Calculated properties

Q: What does DD-r²SCANH with spin-orbit coupling give for tetragonal TlS in I4/mcm?
A: The E_g^dir − E_g (DD-r2SCANH) is 0.36 eV.

Task: estimate the DD-r²SCANH with spin-orbit coupling result for magnesium arsenide (Mg3As2) in I-42d.
Answer: E_g^dir − E_g (DD-r2SCANH) 0.00 eV

Q: What does DD-r²SCANH give for silicon carbide (SiC) in R-3m?
A: The E_g^dir − E_g (DD-r2SCANH) is 1.63 eV.

Q: What does DD-r²SCANH with spin-orbit coupling give for silicon diiodide (SiI2) in P6_3/m?
A: The E_g^dir − E_g (DD-r2SCANH) is 0.00 eV.